Simulation summary

[r2SCAN+rVV10] BiGaGe₂ (#122): elongation of the Wulff polyhedron = 1, equilibrium crystal shape (ECS) flatness = 1, area-averaged γ of the equilibrium crystal shape (ECS) = 0.71 J m-2, energy of formation for a particle 5 nanometres in size = 0.262 eV per atom, Wadell sphericity of the Wulff polyhedron = 0.94
[HSE06] Cd3ZnS4 (Pmn21): computed energy band gap = 2.40 eV
[r2SCAN] Ca₇Hf₁₂O₃₂Sr (#8): V/N = 14.2 A^3/atom
[r2SCAN] Sc3TiN4 (Cmmm), interstitial O: Eb of one added O atom = -0.14 eV, volume change on inserting one O atom = 13.1 Å3, net cell magnetic moment change ΔM for one added O atom = 0.00 μB
[r2SCAN] In(OH)3 (R-3): V/N = 9.1 A^3/atom
[r2SCAN] CuAu6In2 (P42/mnm), (100) surface: γ_surf = 0.85 J m-2
[Slack's formula on r2SCAN+rVV10's elastic constants] Cd₂STe (#115): lattice thermal conductivity estimated with the Slack equation at room temperature = 1.1 W/m-K
[HSE06] Cu₂LiS₄Sb (#121): computed energy band gap = 1.25 eV
[ensemble Monte Carlo (on r2SCAN's valleys corrected by HSE06)] SeTeZn₂ (#160), bands: hse06, direction: fastest, kelvin: 300, field: 100, length: 50: average electron transit velocity for the first 50 nm traveled in a 100 kV/cm field = 3.27 10⁷ cm/s, μe along the field (Monte Carlo) = 960 cm² V⁻¹ s⁻¹
[r2SCAN+rVV10] AsCa₂NZn (#11): total magnetic moment per atom = 0.00 Bohr magnetons per atom
[r2SCANh] Mg32SnC15 (Im-3m): computed energy band gap = 1.00 eV
[r2SCAN+rVV10] (110)-oriented AsIn surface: ΔE_ads(H₂O) with the XC functional of this run = -0.87 eV
[r2SCAN] covellite CuS (#194), spin-restricted: theoretical density = 4.74 g/cm^3, E_coh = 3.70 eV per atom, DOS at the Fermi level = 0.281 per eV per atom; vs observed: CuS (P63/mmc): cohesive energy 3.473 eV per atom (standard enthalpy of atomisation at 298 K); CuS (covellite, P63/mmc): density 4.682 g/cm³ (X-ray)
[r2SCAN+rVV10] (001)-oriented AlBr₄₈Sb₁₅ surface (#8): γ_surf = 0.14 J m-2
[RPBE] (110)-oriented Bi₂MnTi₄ surface (#140): ΔE_O (RPBE) = -2.383 eV
[r2SCAN] OsTi₈W₂ (#12): E_form = -0.14 eV per atom